Computed values

1. Cr2IrAl2B2 (space group Cmmm): r2SCAN meta-GGA Cr 3d contribution to N(EF) in states per eV per Cr atom 0.73, Ir 5d contribution to N(EF) in states per eV per Ir atom 0.11, Al 3p contribution to N(EF) in states per eV per Al atom 0.057, B 2p contribution to N(EF) in states per eV per B atom 0.041
2. Y4IrSeS2 (space group P2/m): r2SCAN meta-GGA Y 4d contribution to N(EF) in states per eV per Y atom 0.98, Ir 5d contribution to N(EF) in states per eV per Ir atom 0.28, Se 4p contribution to N(EF) in states per eV per Se atom 0.090, S 3p contribution to N(EF) in states per eV per S atom 0.083
3. Ti5AlPb2 (space group I4/mcm): r2SCAN meta-GGA Ti 3d contribution to N(EF) in states per eV per Ti atom 1.08, Al 3p contribution to N(EF) in states per eV per Al atom 0.18, Pb 6s contribution to N(EF) in states per eV per Pb atom 0.014, Pb 6p contribution to N(EF) in states per eV per Pb atom 0.14
4. Sr2YRhO6 (space group P21/c): r2SCAN meta-GGA Sr 4d contribution to N(EF) in states per eV per Sr atom 0.052, Y 4d contribution to N(EF) in states per eV per Y atom 0.079, Rh 4d contribution to N(EF) in states per eV per Rh atom 1.85, O 2p contribution to N(EF) in states per eV per O atom 0.24